Simulation summary

Calculations on GeBiSbTe4 (space group No. 166) (pressurized to 2 GPa) with rVV10 yield a CBM effective mass of 0.09 m_e.
Calculations on HfPN3 (space group No. 38) with PET-MAD-S 1.6 (machine-learned potential) yield a ΔEf of -1.1 eV per atom.
With DFT-PBE, we obtain for SrCo2As4 (space group No. 70) a cell volume per atom of 21 Å3/atom.
With DFT-PBE, we obtain for PtNi3 (space group No. 47) a cell volume per atom of 12 Å3/atom.
Calculations on GaAl2PAs2 (space group No. 156) (pressurized to 1.5 GPa) with GW (G0W0@PBE) yield a calculated bandgap energy of 1.8 eV.
With DFT-PBEsol, we obtain for Mg2AsCl (space group No. 156) an elastic constant C33 of 90.44 GPa and an elastic constant C44 of 5.85 GPa.
With DFT-PBE, we obtain for GeTeO4 (space group No. 65) (pressurized to 10 GPa) a cell volume per atom of 12 Å3/atom.
Calculations on TaVO4 (space group No. 65) with DFT (LDA) yield a cell volume per atom of 11 Å3/atom.
With PET-OMat-S (machine-learned potential), we obtain for Fe2PtPd (space group No. 25) a bulk modulus B0 of 127 GPa.
Calculations on MgCdZn2O4 (space group No. 156) (+0.75% isotropic strain within the (0001) plane) with DFT-r2SCAN yield a relative change in the (0001) interplanar spacing of -0.730 %.
With SevenNet-l3i5+D3(BJ) (machine-learned potential), we obtain for Ga3AlPAs3 (space group No. 8) (+2.4% isotropic strain within the (010) plane) an energy difference ΔE with respect to the unstrained lattice of 10.16 meV per atom and an average in-plane stress (σxx + σyy)/2 (tensile > 0) of 3.047 GPa.
Calculations on CsSe2O6 (space group Fd-3m) with DFT (LDA) yield a density of electronic states g(E) within roughly 0.4 eV on either side of the Fermi level of 0.085 states/eV per atom.
Calculations on vanadium disulfide (VS2) (space group No. 205) with DFT-PBEsol (remark: doubtful) yield a density of electronic states g(E) within roughly 0.4 eV on either side of the Fermi level of 0.924 states/eV per atom and a DOS spin polarization near EF of 52.45 %.
With DFT-r2SCAN, we obtain for LuYOsMg (space group No. 216) a density of electronic states g(E) within roughly 0.2 eV on either side of the Fermi level of 0.583 states/eV per atom and a Fermi velocity averaged over the Fermi surface of 4.607 10⁵ m/s.
With DFT-PBE, we obtain for Ta4MoWCo2 (space group P4/mmm) (+1.5% biaxial strain in the (110) plane) a total magnetic moment per atom of 0.3 μB/atom.
With DFT (LDA), we obtain for MgCd2Se2Te (space group No. 156) a calculated Eg (direct) of 0.430 eV.
Calculations on La5ScO9 (space group No. 146) with DFT-PBE yield a cell volume per atom of 16 Å3/atom.
With rev-vdW-DF2, we obtain for Mo2S2SeTe (space group No. 156) (-1% isotropic strain within the (0001) plane) a relative change in the (0001) interplanar spacing of 0.448 %.
Calculations on GaYN2 (space group No. 160) with MS2 yield a CBM effective mass of 0.14 m_e.
Calculations on NbIr3 (space group Pm-3m) (at 7.5 GPa) with DFT-r2SCAN yield a density of electronic states g(E) within roughly 0.2 eV on either side of the Fermi level of 0.336 states/eV per atom and a Fermi velocity averaged over the Fermi surface of 6.696 10⁵ m/s.
Calculations on AgScP2O7 (space group No. 119) (pressurized to 2.5 GPa) with r²SCAN+D3(BJ)-ATM yield a calculated bandgap energy of 0.9 eV.
Calculations on Na2KTlF6 (space group No. 225) with DFT-PBE yield a CBM effective mass of 0.65 m_e.
With PET-MAD-S 1.6+D3(BJ) (machine-learned potential), we obtain for HfNF (space group No. 216) a modulus of rigidity (Hill average) of 82.08 GPa, an E_VRH of 220.5 GPa, an elastic constant C11 of 483.1 GPa, an elastic constant C12 of 110.2 GPa and an elastic constant C44 of 43.91 GPa.
Calculations on cubic BaFeO3 (space group No. 221) with DFT-r2SCAN yield a density of electronic states g(E) within roughly 0.2 eV on either side of the Fermi level of 0.131 states/eV per atom, a DOS spin polarization near EF of 71.10 % and a highest spin moment of any atom of 3.454 Bohr magnetons.
With DFT-HSE06, we obtain for Li5F3Cl2 (space group No. 166) a calculated Eg (direct) of 6.238 eV.
With PBE+D3(BJ), we obtain for ordered MoS1.75Se0.25 (space group No. 156) (-1.5% equibiaxial strain in (0001), other strain components zero) a reciprocal of the direction-averaged inverse hole effective mass of 1.079 m_e, an energy difference ΔE with respect to the unstrained lattice of 7.520 meV per atom and an average in-plane stress (σxx + σyy)/2 (tensile > 0) of -4.430 GPa.
With DFT (LDA), we obtain for wurtzite aluminum phosphide (space group No. 186) a modulus of rigidity (Hill average) of 47.70 GPa, an E_VRH of 121.3 GPa, an elastic constant C11 of 158.8 GPa, an elastic constant C12 of 60.33 GPa and an elastic constant C13 of 44.40 GPa.
Calculations on AlB3N3P (space group No. 25) with PBE+D3(BJ) yield a static k value of 10.
With DFT-PBE, we obtain for W2SiC (space group No. 123) (keeping the Ta2SiC lattice) an average nearest-neighbour interatomic distance of 2.416 angstrom and a ⟨dNN⟩ (W site, 6-fold coordination) of 2.419 angstrom.
Calculations on C40 TaSi2 (space group P6422) with DFT-r2SCAN (remark: doubtful) yield a density of electronic states g(E) within roughly 0.2 eV on either side of the Fermi level of 0.339 states/eV per atom.
With DFT (LDA), we obtain for VNbO4 (space group No. 65) a total magnetic moment per atom of 0.3 μB/atom.
Calculations on ZrSiGe2 (space group No. 115) with DFT-PBEsol (remark: without LO-TO splitting) yield a highest phonon wavenumber at q = 0 (without LO–TO splitting) of 325 cm⁻¹.